We ran r²SCAN on PtTlPb [F-43m] and found that its ΔH_f is -0.20 eV per atom. When Ga₃Sb₂As [Cmc2₁, No. 36] is calculated with r2SCAN+rVV10, the ΔH_f is -0.24 eV per atom. When NaBiF₄ [I4₁/a, No. 88] is calculated with r²SCAN, the ΔH_f is -2.75 eV per atom. When Re2C [P63/mmc] is calculated with r²SCAN, the ΔH_f is 0.15 eV per atom. We ran HSE06 on perovskite CsCaF₃ and found that its ΔH_f is -3.58 eV per atom. We ran r²SCAN on CaPd₂As₂ [P4/mmm, No. 123] and found that its ΔH_f is -0.77 eV per atom. We ran r²SCAN on gamma-Sr₂GeSe₄ and found that its ΔH_f is -1.51 eV per atom. We ran GGA-PBEsol on LiCu₄Al [F-43m, No. 216] and found that its ΔH_f is -0.08 eV per atom.